Compound; Space group; Method; net magnetization [Bohr magnetons per atom]
CsTiF4; P4/mmm; r²SCAN+rVV10; 0.00